Q: What does HSE06+BSE give for LiNbO3-type ZnGeO3 (R3c)?
A: The refractive index at 589 nm with excitons is 2.111.

Q: What does r2SCAN give for tetragonal WRuAl2 (#139)?
A: The density is 9.661 g/cm³, the mean distance to the nearest neighbour is 2.714 Å, the lattice constant a is 3.838 Å, the lattice constant c is 7.909 Å and the mean distance from the Al site to its 12 nearest neighbours is 2.741 Å.